DFT results

DFT-LDA gives CaRbSbI6 (#149) (remark: doubtful: it relaxed to a cell whose proportions differ from the given one's by over 8%) a volume of 42.8 Å³/atom.
MS2 gives BaMg2Cu2 (I4/mmm) a density of states within about 0.2 eV of the Fermi level of 0.544 states/eV per atom.
MS2 predicts that CuIn (P63/mmc) has a density of states within about 0.2 eV of the Fermi level of 0.448 states/eV per atom and a mean Fermi velocity of 10.06 10⁵ m/s.
GGA-PBEsol gives SnAl2Se (#122) (+1% (110) biaxial strain) (remark: without LO-TO splitting) a top optical phonon of 333 cm-1.